Calculated properties

| crystal | space group | system | theory | formation energy per atom [eV per atom] |
|---|---|---|---|---|
| hexagonal LiBa$_{3}$RuIrO$_{9}$ | P6$_{3}$mc | - | DFT-HSE06 | -1.89 |
| monoclinic Ir$_{5}$Bi | P2$_{1}$/m | NSP calculation | DFT-r2SCAN | 0.02 |
| triclinic BiCoGeO$_{5}$ | P$\bar{1}$ | - | r2SCAN+U+rVV10 | -1.47 |
| monoclinic GeS$_{4}$ | P2$_{1}$ | - | r2SCAN+rVV10 | -0.23 |